{"formula": "Zr₃CN₂", "sg": "P6̄m2", "case": "oxygen on the carbon site, 1 of 6 replaced", "xc": "r²SCAN", "average DOS within approximately ±0.4 eV of the Fermi level [states/eV per atom]": 0.261}
{"formula": "BaIrIn₂", "sg": "R3m", "case": "tin on the indium site (site 2 of 2), 1 of 16 replaced", "xc": "PET-OMAD-S (machine-learned potential)", "substitutional energy [eV]": -0.41}
{"formula": "Ni₂AuIn₄", "sg": "R3̄m", "case": "(101̄1) surface, 7.2 Å slab", "xc": "HSE12s", "electron work function [eV]": 4.01}
{"formula": "In8P7Sb", "sg": "R3m", "case": "neutral Sb-on-In antisite (site 7 of 8), 48-atom cell, from the pure elements", "xc": "r²SCAN+D3(BJ)-ATM", "remark": "doubtful: this method may have relaxed the cell to another structure than the given one", "formation enthalpy [eV]": 1.59}
{"formula": "Ba₂Cu₂O₃", "sg": "C2/m", "case": "(100) surface, 12.9 Å slab", "xc": "r²SCAN", "electron affinity [eV]": 1.38}
{"formula": "URhIn", "sg": "P6̄2m", "xc": "PET-OMat-S (machine-learned potential)", "remark": "doubtful: it relaxed to a cell whose proportions differ from the given one's by over 8%", "cell volume per atom [Å^3/atom]": 21.2}
{"formula": "U₂RhC₂", "sg": "I4/mmm", "case": "boron on the carbon site, 1 of 10 replaced", "xc": "GGA-PBEsol", "lattice constant a [Å]": 3.422, "c lattice constant [Å]": 12.35, "mean distance between the dopant and its 6 nearest neighbours [Å]": 2.392, "relative change in mean atomic volume [%]": 0.391}
{"formula": "MnNi₃Zn₂", "sg": "P3̄m1", "case": "(101̄0) surface, 7.0 Å slab", "xc": "HSE", "net spin moment [μ_B/atom]": 1.01}
{"formula": "Y₃PtIn₃Sn₂", "sg": "P6̄2m", "xc": "r²SCAN", "lattice constant a [Å]": 7.593, "c lattice constant [Å]": 4.396, "crystal density [g/cm³]": 7.897, "average nearest-neighbour interatomic distance [Å]": 2.911, "minimum interatomic distance [Å]": 2.836}
{"formula": "Ti3VFe4", "sg": "P4/mmm", "case": "(110) surface, 4.1 Å film", "xc": "GGA-PBEsol", "average DOS within approximately ±0.2 eV of the Fermi level [states/eV per atom]": 1.157, "spin polarization near EF [%]": -21.35}
{"formula": "Ni₂CuAl₄", "sg": "R3̄m", "case": "(101̄1) surface, 10.4 Å slab", "xc": "LDA", "calculated bandgap energy [eV]": 0.00}
{"formula": "ordered PbS₀.₂Se₀.₆Te₀.₂", "sg": "Cm", "case": "neutral vacant selenium site (site 2 of 3), 30-atom supercell, referenced to the pure elements", "xc": "optB88-vdW", "remark": "doubtful: it includes the strain energy of another functional's geometry", "formation enthalpy [eV]": 2.16}
{"formula": "AgInSn₃", "sg": "C2/m", "case": "(110) surface, 12.7 Å slab", "xc": "HSE", "remark": "doubtful: it includes the strain energy of another functional's geometry", "surface energy [J/m2]": 0.43}
{"formula": "Mg₃TiRh₄", "sg": "P4/mmm", "xc": "GGA-PBEsol", "cell volume per atom [Å^3/atom]": 14.4}
{"formula": "Ti2Ag5", "sg": "I4/mmm", "xc": "HSE", "calculated bandgap energy [eV]": 0.00}
{"formula": "CdZn₂S₃", "sg": "P31m", "case": "(101̄0) surface, 11.7 Å slab", "xc": "SG4", "ionisation energy [eV]": 5.83}
{"formula": "La₂BiTe", "sg": "R3̄m", "case": "(112̄0) surface, 6.9 Å slab", "xc": "GGA-PBEsol", "surface energy [J/m2]": 0.91}
{"formula": "BiTeSe₄", "sg": "P1̄", "case": "tin on the bismuth site, 1 of 6 replaced", "xc": "r²SCAN+D3(BJ)", "substitutional energy [eV]": -0.76}
{"formula": "YSc₄N₅", "sg": "I4/m", "case": "(100) surface, 14.4 Å slab", "xc": "r²SCAN", "ionisation energy [eV]": 3.60}
{"formula": "Sr₂Au₂Al", "sg": "Fdd2", "case": "(100) surface, 8.1 Å slab", "xc": "HSE", "calculated bandgap energy [eV]": 0.00}
{"formula": "ordered Ta₀.₂₅Nb₀.₇₅As₀.₅P₀.₅", "sg": "C2", "xc": "GGA-PBEsol", "average DOS within approximately ±0.4 eV of the Fermi level [states/eV per atom]": 0.245}
{"formula": "GdFeC₂", "sg": "Amm2", "case": "(010) surface, 13.5 Å slab", "xc": "GGA-PBEsol", "remark": "doubtful", "surface energy [J/m2]": 2.53}
{"formula": "Pt5Cu3", "sg": "R-3m", "case": "neutral Pt vacancy (site 1 of 3), 32-atom cell", "xc": "rMS-RPBEl", "average DOS within approximately ±0.4 eV of the Fermi level [states/eV per atom]": 0.812}
{"formula": "ScHf2Si2", "sg": "P4/mbm", "case": "(100) surface, 10.5 Å film", "xc": "GGA-PBEsol", "average DOS within approximately ±0.2 eV of the Fermi level [states/eV per atom]": 1.046}
{"formula": "ordered AgCuAl₀.₅In₀.₅GaSe₂Te₂", "sg": "C2", "xc": "r²SCAN", "cell volume per atom [Å^3/atom]": 26.8}
{"formula": "SrPdSb", "sg": "P6₃/mmc", "case": "gold on the palladium site, 1 of 12 replaced", "xc": "TM", "remark": "doubtful: it includes the strain energy of another functional's geometry", "substitutional energy [eV]": 0.03}
{"formula": "BaBePH", "sg": "P3m1", "xc": "HISS", "calculated bandgap energy [eV]": 2.38}
{"formula": "La4Pt3Cu", "sg": "Pmm2", "xc": "r²SCAN+SOC", "average DOS within approximately ±0.4 eV of the Fermi level [states/eV per atom]": 0.755}
{"formula": "Mg2HgZnS4", "sg": "P3m1", "case": "(11-20) surface, 4.0 Å film", "xc": "HSEsol", "ionisation energy [eV]": 6.92}
{"formula": "NbNiB₂", "sg": "Pnma", "xc": "r²SCAN+SOC", "remark": "doubtful: the average over energy may be far from the value at the Fermi level itself, and can even change the other way", "average DOS within approximately ±0.4 eV of the Fermi level [states/eV per atom]": 0.363}
{"formula": "LaPdSb₂", "sg": "P4/nmm", "case": "(100) surface, 6.7 Å slab", "xc": "HSE", "electron work function [eV]": 3.97}
{"formula": "Zr2AuAg", "sg": "P4/mmm", "case": "(110) surface, 4.3 Å film", "xc": "HSE", "average DOS within approximately ±0.2 eV of the Fermi level [states/eV per atom]": 0.820}